Simulation summary

At the HSE06, as a correction to r2SCAN+rVV10 level, the (121) surface of PrVO3 (Pnma) (remark: 4f levels left out) shows an IP (HSE06) of 4.97 eV and a hybrid-functional (HSE06) electron affinity at the most stable facet of 2.31 eV.

According to HSE06, as a correction to r2SCAN+U+rVV10, the (2-21) face of Mn2CoNi2Li5O10 (P1, no. 1) has an IP (HSE06) of 5.94 eV and a hybrid-functional (HSE06) electron affinity at the most stable facet of 3.06 eV.

According to HSE06, as a correction to r2SCAN, the (010) face of SnCu2BaSe4 (Ama2, no. 40) (remark: from the mean of two faces 1.7 eV apart) has an IP (HSE06) of 4.99 eV and a depth of the HSE06 conduction band minimum below the vacuum level of 3.37 eV.

According to HSE06, as a correction to r2SCAN+rVV10, the (11-20) face of LiNbO3-type SnZnO3 (R3c, no. 161) has an IP (HSE06) of 8.66 eV and a hybrid-functional (HSE06) electron affinity at the most stable facet of 5.45 eV.